Simulation summary

* Na<sub>3</sub>AmCl<sub>6</sub> (R3): r²SCAN+rVV10 Am 6d PDOS per atom integrated over occupied states 1.8, Am 5f PDOS per atom integrated over occupied states 6.2, normalized first moment of the occupied Am 5f projected density of states about the VBM -0.61 eV, Cl 3p PDOS per atom integrated over occupied states 5.5, normalized first moment of the occupied Cl 3p projected density of states about the VBM -2.45 eV